First-principles data

Calculations on tetragonal ordered YSc₀.₅In₀.₅N₂ (I4/mmm) with AM05 yield an energy of formation of -1.46 eV per atom. With HSE06, we obtain for trigonal ZnGeS₂ (P3m1) (lattice fixed to that of ZnGeSe₂) a calculated smallest direct gap of 2.375 eV. With r²SCAN, we obtain for MnCo5Ni2 (I4/mmm) (on the lattice of MnCo5Pt2) a net moment of 1.83 μB per atom. Calculations on tetragonal Al₃N₂Sb (I4̄m2) with LDA yield a volume of 15.3 Å³ per atom. With TASK, we obtain for rhombohedral NaBaCaAgBr₆ (R3) a mean electron mass of 0.70 electron masses. Calculations on rhombohedral Ca₂AuN (R3̄m) with PET-OMat-S (machine-learned potential) yield an elastic constant C44 of 29.45 GPa, a Poisson's ratio (Hill average) of 0.262, a longitudinal speed of sound in a polycrystal of 4.078 km/s, a transverse speed of sound in a polycrystal of 2.317 km/s and an elastic Debye temperature of 279.2 K. With r2SCAN+D3(BJ)-ATM, we obtain for monoclinic TiMoSi₄ (C2/m) a density of states within about 0.2 eV of the Fermi level of 0.302 states/eV per atom. With PBEsol, we obtain for orthorhombic ZrV₃B₄ (Pmm2) an energy of formation of -0.79 eV per atom. Calculations on monoclinic FrCs₂I₃Cl₆ (C2/m) with PBEsol yield a mean electronic relative permittivity of 3.563 and a long-wavelength refractive index (mean over directions) of 1.888. With HSE06, we obtain for Cu2Al2SSe3 (C2) an energy of formation of -0.85 eV per atom. Calculations on trigonal Fe₅Pb (P3̄m1) with PET-OMat-S (machine-learned potential) yield a volume of 13.7 Å³ per atom. With r²SCAN, we obtain for tetragonal Y₂ZrN₃ (I4/mmm) (remark: without LO-TO splitting) a top optical phonon of 553 cm⁻¹. With HSE06, we obtain for hexagonal CaCdOTe (P6₃mc) a volume of 23.9 Å³ per atom. With r²SCAN, we obtain for hexagonal MgZn₂O₃ (P6₃mc) a volume of 11.8 Å³ per atom. With PBEsol, we obtain for cubic ordered PtAl₀.₂₅Ga₀.₇₅Ge (P4̄3m) (-2% [001] uniaxial strain) a lowest optical phonon at the zone centre (negative if imaginary) of 80.80 cm⁻¹. With PBEsol, we obtain for monoclinic Ta₂Nb₂CN (Pm) a bulk modulus of 262 GPa. With r2SCAN-L, we obtain for tetragonal WRu₂Ni (P4/mmm) (+1% [001] uniaxial strain) a density of states within about 0.2 eV of the Fermi level of 0.625 states/eV per atom, a mean Fermi velocity of 4.394 10⁵ m/s, an energy relative to the unstrained cell of 0.826 meV/atom and a uniaxial stress, positive in tension of 2.206 GPa. Calculations on AuCu2Sn (I-4m2) with PBEsol (remark: doubtful) yield a mean Fermi velocity of 8.943 10⁵ m/s. Calculations on trigonal In₂B₄As₃Sb₃ (P3m1) with mBEEF yield an energy of formation of 0.22 eV per atom. With PET-OMat-S (machine-learned potential), we obtain for tetragonal BeNaAgSiSe₄ (I4̄) a shear modulus (Hill average) of 13.09 GPa, a Young's modulus (Hill average) of 35.71 GPa, an elastic constant C11 of 72.02 GPa, an elastic constant C12 of 37.29 GPa, an elastic constant C13 of 37.59 GPa and an elastic constant C33 of 43.72 GPa. With PBEsol, we obtain for TiNb2WP4 (Pmm2) an elastic Debye temperature of 532.7 K. With HISS, we obtain for orthorhombic Ga₃B₂P₅ (Imm2) a calculated band gap of 1.47 eV. Calculations on trigonal IrSF (P3m1) (pressure: 2 GPa) with r2SCAN+D3(BJ) yield a lowest optical phonon at the zone centre (negative if imaginary) of 258.6 cm⁻¹. With HISS, we obtain for tetragonal FeCoNi₂ (P4/mmm) ((001) plane strained biaxially by +2%) (remark: doubtful: it relaxed to a cell whose proportions differ from the given one's by over 8%) a net moment of 1.74 μB per atom. With LDA, we obtain for zincblende Si₀.₅Ge₀.₅ (F4̄3m) (pressure: 4.5 GPa) a Poisson's ratio (Hill average) of 0.258, a longitudinal speed of sound in a polycrystal of 6.655 km/s, a transverse speed of sound in a polycrystal of 3.800 km/s and an elastic Debye temperature of 462.3 K. Calculations on KRhSe2 (R3m) with r2SCANh yield a calculated band gap of 1.69 eV. With PET-OMat-S (machine-learned potential), we obtain for orthorhombic Ru₃PtAl₄ (Pmmm) an energy of formation of -0.79 eV per atom. Calculations on orthorhombic La₃P₂Te (Immm) with MACE-MPA-0 (machine-learned potential) yield a shear modulus (Hill average) of 38.13 GPa, a Young's modulus (Hill average) of 95.48 GPa, a Poisson's ratio (Hill average) of 0.252, a longitudinal speed of sound in a polycrystal of 4.516 km/s, a transverse speed of sound in a polycrystal of 2.600 km/s and an elastic Debye temperature of 277.4 K. With PET-OMAD-S (machine-learned potential), we obtain for Pd2Cu2InSn (I4mm) (+0.8% biaxial strain in the (110) plane) an energy relative to the unstrained cell of 1.367 meV/atom and a mean in-plane stress, positive in tension of 1.585 GPa. Calculations on cubic Mo₃Rh (Fm3̄m) with BEEF-vdW yield a lowest optical phonon at the zone centre (negative if imaginary) of -105.8 cm⁻¹. With LDA, we obtain for InSnP (F-43m) (remark: doubtful) a lowest optical phonon at the zone centre (negative if imaginary) of 41.65 cm⁻¹. Calculations on tetragonal CuInTe₂ (I4̄2d) ((110) plane strained biaxially by -0.5%) with HSE06 (remark: without LO-TO splitting) yield a top optical phonon of 173 cm⁻¹.